Formula; Space group; Case; Functional; net magnetization [Bohr magnetons per atom]
Ti2IrCo2PtAl2; P-4m2; -; PBEsol; 0.30
IrCo4Pt; P-3m1; (10-10) face, 6.8 Å thick; PBEsol; 1.29
Mn2CoZn; F-43m; (110) face, 4.0 Å thick; PBEsol; 2.17
Pt5Ni; -; (010) film, about 12 Å thick, with Cu for the outermost Pt; r²SCAN; 0.30